crystal	symmetry	case	functional	EA [eV]
Sr2Sn	Pnma	(001) surface, 20.0 Å film	DFT-r2SCAN	2.23